DFT results

Q: What does r²SCAN give for Ca1 Sb1 Si2 (No. 4)?
A: The atomic volume is 25.7 A^3/atom.

Q: What does r²SCAN give for Cu1 Ir2 O5 (No. 51)?
A: The atomic volume is 11.0 A^3/atom.

Task: estimate the r²SCAN result for Cs1 O12 Re4 (No. 229).
Answer: atomic volume 13.1 A^3/atom

Q: What does r²SCAN+U give for V₃(PO₄)₂ (vanadium(II) phosphate) (No. 12)?
A: The atomic volume is 10.3 A^3/atom.

Task: estimate the r²SCAN+rVV10 result for Al1 Au1 P2 (No. 138) (spin-restricted).
Answer: atomic volume 23.6 A^3/atom

Task: estimate the r²SCAN result for Si2 Y5 (No. 15).
Answer: atomic volume 27.3 A^3/atom

Task: estimate the r²SCAN result for Ir1 O5 Sr3 (No. 127).
Answer: atomic volume 14.8 A^3/atom

Q: What does r²SCAN give for Ba3 P4 W1 (No. 62)?
A: The atomic volume is 29.5 A^3/atom.